crystal	space group	method	average distance from the S site to its first coordination shell [angstrom]
Ge2Sb2S5	Cm	DFT-r2SCAN	2.797
GaAl3S6	Cm, No. 8	DFT-r2SCAN	2.364
InAl2GaS6	Cm, No. 8	DFT-PBE	2.313
InAlS3	Cm, No. 8	PBE+D3(BJ)	2.547
SnGeSb4S8	C2/m, No. 12	rVV10	2.837
ScInS3	Cm, No. 8	DFT-PBE	2.660